{"compound": "NiSiV", "space_group": "F-43m, #216", "system": "(110) surface, 5.8-Å-thick slab", "method": "PBE", "largest atomic spin magnetic moment [μ_B]": 0.729}
{"compound": "O3-NaO2Ti", "space_group": "R-3m, #166", "method": "LDA", "remark": "doubtful", "largest atomic spin magnetic moment [μ_B]": 0.000}